Calculated properties

| Crystal | Space group | Case | Functional | Remark | Result |
|---|---|---|---|---|---|
| InZr4Sc | C2/m | niobium substitutional on scandium, 1 of 6 replaced | r2SCAN | - | DOS near E_F (about ±0.4 eV) 1.083 states/eV per atom |
| RhFe2Zr3 | - | slab model of the (110) surface, ~9 Å thick ({110} of the parent cubic lattice), outermost Fe replaced by Co | HSE12 | - | total magnetic moment per atom 0.18 μ_B/atom |
| RuCaBa2O6 | Fm-3m | (110) slab, 5.9-Å-thick slab | HSE06 | not the ground state | total magnetic moment per atom 0.20 μ_B/atom |
| Ca6SnSiNF | F-43m | - | PBEsol | - | formation enthalpy -1.23 eV/atom |
| CuZr2Hf | P4/mmm | neutral copper antisite on the zirconium site, supercell size: 32 atoms, reference: pure elements | r2SCAN | - | formation enthalpy 0.90 eV |
| Ti2V2AlN3 | P63/mmc | S substituting for N (next to 6 Ti), 5.56% S | BLYP | - | DOS near E_F (about ±0.4 eV) 0.561 states/eV per atom |
| Cu6Pt | R-3m | gold substitutional on platinum, 1 of 4 replaced | HSE06 | - | DOS near E_F (about ±0.4 eV) 0.227 states/eV per atom |
| TiNbSi4 | C2/m | (001) surface, 14.3 Å film | r2SCAN+D3(BJ) | - | DOS near E_F (about ±0.2 eV) 0.427 states/eV per atom |